r2SCAN+rVV10 predicts that Ar at an interstitial site (Arᵢ) in Bi1 In2 Te3 (Immm) (remark: with one In atom pushed out of its site, sensitive to the k-mesh, with the framework broken) has a binding energy of an extra argon atom to the host lattice of -2.07 eV.

r2SCAN predicts that Ar at an interstitial site (Arᵢ) in hexagonal GdInO₃ has a binding energy of an extra argon atom to the host lattice of -4.92 eV, a ΔV_rel(Ar_i) of 16.5 Å³ and a difference in total cell magnetic moment (with minus without one interstitial Ar atom) of 0.00 μ_B.